Calculated properties

At the DFT-HSE06 level, a Si atom (bonded to 4 O at 1.56 to 1.79 Å; 3.5 Å from the defect's centre; 2.9 Å into the amorphous SiO2 from the interface) at an O vacancy (charge +2; 3.4 Å into the amorphous SiO2 from the interface) in a stack of monoclinic HfO2(001) on amorphous SiO2 (remark: one small model of the interface; atoms move off their sites) shows a net charge on Si from ground-state IAO population analysis of 1.82 e.

According to DFT-HSE06, a Si atom (bonded to 1 O at 1.66 Å and 3 Si at 2.35 to 2.39 Å; 5.2 Å from the defect's centre; 1.0 Å into the Si from the interface) at interstitial H (charge -1; 1.3 Å into the amorphous SiO2 from the interface) in a stack of SiO$_{2}$ layer on the (110) surface of silicon (remark: one small model of the interface) has a net charge on Si from ground-state IAO population analysis of 0.50 e.

At the DFT-HSE06 level, a Si atom (bonded to 3 O at 1.61 to 1.63 Å and 1 Si at 2.46 Å; 1.5 Å from the defect's centre; 3.6 Å into the amorphous SiO2 from the interface at the C face (000-1) of 4H-SiC) at an O vacancy (charge 0; 2.3 Å into the amorphous SiO2 from the interface at the C face (000-1) of 4H-SiC) in a stack of nitrided SiO$_{2}$ layer on the basal faces of 4H-SiC (remark: one small model of the interface) shows a net charge on Si from ground-state IAO population analysis of 1.42 e.